First-principles data

Crystal; System; Functional; Remark; Quadrupole coupling C_Q of ¹⁷O [MHz]
amorphous InGaZnO4 quenched at 270 K/ps; O atom (bonded to 3 In and 1 Zn at 1.94 to 2.33 Å), non-defective cell, melt-quench realization 5; r2SCAN with semicore states; "such values missed their lab check; a learned potential made the glass"; 1.97